Calculated properties

Compound & Symmetry & System & Theory & Remark & Result & observed \\
\hline
CoPS & P21/c & - & HSE06 & - & computed energy gap 1.31 eV & CoPS (pyrite-type derivative, tetragonal): band gap 0.4 eV (298 K) \\
Ir2PdSi2 & P4/mbm & (100) surface, 7.0 Å film & mBEEF & - & electronic density of states near the Fermi level (within about 0.2 eV) 0.482 states/eV per atom & - \\
InZr$_4$GeN$_2$ & P$\bar{6}$m2 & (11$\bar{2}$0) surface, 6.5 Å film & GGA-PBEsol & - & electron work function 3.42 eV & - \\
ordered Sn$_{0.5}$Ge$_{0.5}$Si$_2$N$_4$ & Pm & - & GFN1-xTB (tight binding) & - & Vickers hardness H$_V$ from an empirical formula 10.63 GPa; longitudinal wave velocity of the polycrystalline aggregate 7.463 km/s; shear sound speed (polycrystalline) 4.091 km/s; elastic-constant Debye temperature T$_D$ 597.7 K & - \\
ReMg$_7$P$_4$N$_{12}$ & P1 & far pair & TM & - & total spin magnetic moment of the cell 4 μ_B; largest local magnetic moment (spin contribution) 2.030 μ_B & - \\
CdZrF6 & Fm-3m & (001) surface, 12.7 Å film & HSE06 & - & computed minimum vertical band gap 7.665 eV & - \\
Bi$_2$In$_2$Ca & P6$_3$/mmc & - & GGA-PBEsol & - & G$_{VRH}$ 17.29 GPa; Hill Young's modulus E$_H$ 44.67 GPa; second-order elastic constant C$_{11}$ 61.27 GPa; second-order elastic constant C$_{12}$ 24.49 GPa; second-order elastic constant C$_{13}$ 24.12 GPa; second-order elastic constant C$_{33}$ 54.58 GPa & - \\
BiSn$_2$Ga & I$\bar{4}$2d & (110) surface, 6.8 Å film & mBEEF & doubtful: it includes the strain energy of another functional's geometry & surface energy γ 0.50 J m-2 & - \\
ordered MgZr$_{0.5}$Ti$_{0.5}$ & P4mm & (110) surface, 10.5 Å film & GGA-PBEsol & - & electron work function 3.61 eV & - \\
In2AlPAs2 & I-4m2 & (100) surface, 8.3 Å film & LDA & - & computed minimum vertical band gap 1.099 eV & - \\
AsOF & Pna2$_1$ & neutral O vacancy defect (v$_\text{O}$), 24-atom cell & B3PW91 & - & computed largest energy gap near the Fermi level 4.231 eV; computed HOMO-LUMO gap 4.231 eV & - \\
Pt$_2$WMg & P4/mmm & neutral Pt-on-Mg antisite defect (Pt$_\text{Mg}$), 32-atom cell & r²SCAN & - & mean outward relaxation of the nearest neighbours around the defect -0.021 Å; maximum change in position of a host atom 0.104 Å & - \\
InZn$_2$Sb$_2$ & P$\bar{3}$m1 & - & HSE06 & - & electronic density of states near the Fermi level (within about 0.2 eV) 0.296 states/eV per atom & - \\
GaPO$_2$S$_2$ & P1 & Sb substitutional on P (Sb$_\text{P}$), 1 in 6 & HSE06 & - & computed largest energy gap near the Fermi level 3.392 eV; computed HOMO-LUMO gap 3.392 eV & - \\
Pd$_3$AsSe & C2/m & (100) surface, 15.3 Å film & HSEsol & doubtful: it includes the strain energy of another functional's geometry & surface energy γ 0.54 J m-2 & - \\
Pt$_4$La$_3$Ge$_2$ & C2/m & - & HSE06 & doubtful: it includes the strain energy of another functional's geometry & E$_f$ -1.18 eV per atom & - \\
AlAuTi & F$\bar{4}$3m & - & EV93 & - & electron band mass 0.64 m_e & - \\
ordered Hf$_{0.5}$Ti$_{0.5}$VGe & Cmcm & - & r²SCAN & - & computed energy gap 0.00 eV & - \\
Nb$_5$Se$_4$ & I4/m & Zr substitutional on Nb (Zr$_\text{Nb}$) (12-fold site), 1 in 15 & MACE-MPA-0 (machine-learned potential) & - & energy of substitution -0.44 eV & - \\
ordered In$_{0.4}$Al$_{0.6}$N & C2 & neutral N vacancy defect (v$_\text{N}$) (next to 2 Al), 30-atom cell, from the pure elements & r²SCAN+SOC & doubtful: it includes the strain energy of another functional's geometry & defect formation enthalpy ΔH$_f$ 3.83 eV & - \\
VWIrRh5 & Amm2 & - & PET-OMAD-S (machine-learned potential) & - & shear sound speed (polycrystalline) 3.183 km/s; elastic-constant Debye temperature T$_D$ 442.7 K & - \\
Sn$_2$Sc$_6$O & Fm$\bar{3}$m & - & r²SCAN & - & lattice constant a 8.948 Å & - \\
Ru$_3$CoV$_4$ & Im$\bar{3}$m & - & r²SCAN & doubtful: the cells may be in different spin or electronic states, so their differences needn't come from the stated change & energy relative to the composition-weighted average of VRu and VCo in their Pm$\bar{3}$m forms -26.06 meV per atom & - \\
CaBa$_5$O$_6$ & C2/m & - & HSE06 & - & computed energy gap 3.45 eV & - \\